DFT results

Formula  Symmetry  System  Method  Mean W 4f7/2 binding energy with a core hole [eV]  Range of the W 4f7/2 binding energies over the sites [eV]
ScWC2  No. 194  element: W  r2SCAN, with a core hole  31.32  0.00